First-principles data

Q: What does r²SCAN+U give for trigonal RbAgNpCl6 (P-31c, #163)?
A: The principal EFG component Vzz at the Rb site is -2.25 ×10²¹ V/m², the asymmetry parameter of the electric field gradient at Rb is 0.00, the abs(CQ) for Rb is 7.27 MHz, the Rb NQR frequency ν_NQR (highest line) is 3.63 MHz, the principal EFG component Vzz at the Ag site is 0.89 ×10²¹ V/m² and the asymmetry parameter of the electric field gradient at Ag is 0.00.

Q: What does r²SCAN+rVV10 give for monoclinic Na3La2PuTe6 (C2/m, #12)?
A: The principal EFG component Vzz at the La site is 1.73 ×10²¹ V/m², the asymmetry parameter of the electric field gradient at La is 0.02, the abs(CQ) for La is 8.60 MHz and the La NQR frequency ν_NQR (highest line) is 1.84 MHz.

Q: What does r2SCAN meta-GGA give for cubic YMgCo4 (F-43m, #216)?
A: The principal EFG component Vzz at the Y site is 0.00 ×10²¹ V/m², the principal EFG component Vzz at the Mg site is 0.00 ×10²¹ V/m², the principal EFG component Vzz at the Co site is -2.21 ×10²¹ V/m², the asymmetry parameter of the electric field gradient at Co is 0.00, the abs(CQ) for Co is 22.5 MHz and the Co NQR frequency ν_NQR (highest line) is 4.82 MHz.

Task: estimate the r²SCAN+rVV10 result for HgSnSe (P3m1).
Answer: principal EFG component Vzz at the Sn site -4.75 ×10²¹ V/m², asymmetry parameter of the electric field gradient at Sn 0.00, principal EFG component Vzz at the Se site -7.86 ×10²¹ V/m² and asymmetry parameter of the electric field gradient at Se 0.00

Q: What does r2SCAN meta-GGA give for PrPdAl (P-62m)?
A: The principal EFG component Vzz at the Al site is -1.10 ×10²¹ V/m², the asymmetry parameter of the electric field gradient at Al is 0.39, the abs(CQ) for Al is 3.90 MHz and the Al NQR frequency ν_NQR (highest line) is 1.14 MHz.

Q: What does r2SCAN meta-GGA give for monoclinic SrRhSn (C2/m, #12)?
A: The principal EFG component Vzz at the Sn site is 19.8 ×10²¹ V/m² and the asymmetry parameter of the electric field gradient at Sn is 0.76.

Task: estimate the r²SCAN+rVV10 result for hexagonal RbYTe2 (P63/mmc, #194).
Answer: principal EFG component Vzz at the Te site -0.70 ×10²¹ V/m² and asymmetry parameter of the electric field gradient at Te 0.00

Task: estimate the r²SCAN+U+rVV10 result for trigonal CsScVI6 (P312, #149).
Answer: principal EFG component Vzz at the Cs site -5.60 ×10²¹ V/m², asymmetry parameter of the electric field gradient at Cs 0.00, abs(CQ) for Cs 0.464 MHz, Cs NQR frequency ν_NQR (highest line) 0.099 MHz, principal EFG component Vzz at the Sc site -0.011 ×10²¹ V/m² and asymmetry parameter of the electric field gradient at Sc 0.00

Q: What does r2SCAN meta-GGA give for tetragonal YCr2Si2 (I4/mmm, #139)?
A: The principal EFG component Vzz at the Y site is -2.15 ×10²¹ V/m², the asymmetry parameter of the electric field gradient at Y is 0.00, the principal EFG component Vzz at the Cr site is 2.06 ×10²¹ V/m², the asymmetry parameter of the electric field gradient at Cr is 0.00, the abs(CQ) for Cr is 7.46 MHz and the Cr NQR frequency ν_NQR (highest line) is 3.73 MHz.

Task: estimate the r²SCAN+rVV10 result for monoclinic Cu3MoCl9 (Cc, #9).
Answer: principal EFG component Vzz at the Mo site -4.70 ×10²¹ V/m², asymmetry parameter of the electric field gradient at Mo 0.74, abs(CQ) for Mo 2.50 MHz and Mo NQR frequency ν_NQR (highest line) 0.690 MHz

Task: estimate the r2SCAN meta-GGA result for monoclinic Ba4InSn (C2/c, #15).
Answer: principal EFG component Vzz at the In site 16.3 ×10²¹ V/m², asymmetry parameter of the electric field gradient at In 0.25, abs(CQ) for In 305 MHz, In NQR frequency ν_NQR (highest line) 50.5 MHz, principal EFG component Vzz at the Sn site 13.1 ×10²¹ V/m² and asymmetry parameter of the electric field gradient at Sn 0.24

Task: estimate the r2SCAN meta-GGA result for Ta2Ni5 (Ibam).
Answer: principal EFG component Vzz at the Ta site -16.5 ×10²¹ V/m², asymmetry parameter of the electric field gradient at Ta 0.34, abs(CQ) for Ta 1265 MHz and Ta NQR frequency ν_NQR (highest line) 268 MHz

Q: What does r2SCAN meta-GGA give for monoclinic BaZrWN4 (P21/m, #11)?
A: The principal EFG component Vzz at the Ba site is -21.9 ×10²¹ V/m², the asymmetry parameter of the electric field gradient at Ba is 0.00, the abs(CQ) for Ba is 125 MHz, the Ba NQR frequency ν_NQR (highest line) is 62.5 MHz, the principal EFG component Vzz at the Zr site is -9.33 ×10²¹ V/m² and the asymmetry parameter of the electric field gradient at Zr is 0.24.

Task: estimate the r²SCAN+U result for Ba2FeO4 (I4/mmm).
Answer: principal EFG component Vzz at the Ba site 1.01 ×10²¹ V/m², asymmetry parameter of the electric field gradient at Ba 0.00, abs(CQ) for Ba 5.77 MHz, Ba NQR frequency ν_NQR (highest line) 2.88 MHz, principal EFG component Vzz at the Fe site -5.39 ×10²¹ V/m² and asymmetry parameter of the electric field gradient at Fe 0.00

Q: What does r²SCAN+rVV10 give for triclinic Cd(C2H6OS)2(SCN)2 (P-1, #2)?
A: The principal EFG component Vzz at the O site is 16.8 ×10²¹ V/m², the asymmetry parameter of the electric field gradient at O is 0.18, the abs(CQ) for O is 10.4 MHz and the O NQR frequency ν_NQR (highest line) is 3.10 MHz.

Q: What does r2SCAN meta-GGA give for trigonal Ti4CSb2P (P-3m1, #164)?
A: The principal EFG component Vzz at the C site is 0.16 ×10²¹ V/m², the asymmetry parameter of the electric field gradient at C is 0.00, the principal EFG component Vzz at the Sb site is -19.3 ×10²¹ V/m², the asymmetry parameter of the electric field gradient at Sb is 0.00, the abs(CQ) for Sb is 253 MHz and the Sb NQR frequency ν_NQR (highest line) is 75.9 MHz.